According to r2SCAN+U, SrMgCoF6 [P-31c] has a formation energy relative to the convex hull of 25 meV per atom and a theoretical density of 3.76 g/cm^3.
At the r2SCAN meta-GGA level, Ca2CuF6 [Cmce] shows a formation energy relative to the convex hull of 4 meV per atom, a cohesive energy (E_coh) of 4.93 eV/atom and a theoretical density of 3.71 g/cm^3.
At the r2SCAN meta-GGA level, KMgH3 [Pm-3m] shows a formation energy relative to the convex hull of 0.0 meV per atom, a cohesive energy (E_coh) of 2.27 eV/atom and a theoretical density of 1.73 g/cm^3.
According to r2SCAN+U, AgV(SO4)2 [R-3] has a formation energy relative to the convex hull of 7 meV per atom and a theoretical density of 4.12 g/cm^3.